We ran DFT (PBEsol) on orthorhombic In5AlAs3Sb3 [Amm2] (remark: without LO-TO splitting) and found that its top zone-centre optical mode is 200 cm⁻¹.
When Ti5Fe4Ir [P4/mmm] is calculated with DFT (PBEsol) (remark: without LO-TO splitting), the top zone-centre optical mode is 370 cm⁻¹.
We ran MACE-MPA-0 (machine-learned potential) on Hf8Ni [I4/mmm] (remark: without LO-TO splitting) and found that its top zone-centre optical mode is 134 cm⁻¹.
When Au5In [R32] is calculated with DFT (PBEsol) (remark: without LO-TO splitting), the top zone-centre optical mode is 144 cm⁻¹.
When tetragonal WPt4Ir3 [I4/mmm] is calculated with DFT (PBEsol) (remark: without LO-TO splitting), the top zone-centre optical mode is 188 cm⁻¹.
When tetragonal Au6Si [P4/mmm] is calculated with AM05 (remark: without LO-TO splitting), the top zone-centre optical mode is 295 cm⁻¹.
When tetragonal Ca2Rh [I4/mcm] is calculated with DFT (PBEsol) (remark: without LO-TO splitting), the top zone-centre optical mode is 217 cm⁻¹.
We ran DFT (PBEsol) on orthorhombic CoRh [Pnma] (remark: without LO-TO splitting) and found that its top zone-centre optical mode is 271 cm⁻¹.
When cubic Hf3Pt [Pm-3n] is calculated with HSE06 hybrid DFT (remark: without LO-TO splitting), the top zone-centre optical mode is 192 cm⁻¹.
When trigonal MoTiSiC3 [P3m1] is calculated with DFT (PBEsol) (remark: without LO-TO splitting), the top zone-centre optical mode is 768 cm⁻¹.
When tetragonal Fe2Ru9Ag [P4/mmm] is calculated with PET-OMat-S (machine-learned potential) (remark: without LO-TO splitting), the top zone-centre optical mode is 239 cm⁻¹.
We ran rVV10 on triclinic C26H16 [P-1] (0.5 GPa) (remark: without LO-TO splitting) and found that its top zone-centre optical mode is 3114 cm⁻¹.